Q: What does HSE06 ΔSCF on r2SCAN geometries give for an Ir substitutional on Ga (Ir(Ga)) in CuAu-type InGaAs2 (In and Ga in alternate (001) planes (the real alloy is mostly random), charge +2, atom: As with 1 Ir at 2.37 Å, 1 Ga at 2.56 Å and 2 In at 2.70 Å, 2.4 Å from the defect) (remark: such values missed their lab check; one k-point can split like atoms by about 0.3 eV)?
A: The ΔEB(As 3d) relative to the perfect crystal is 0.75 eV.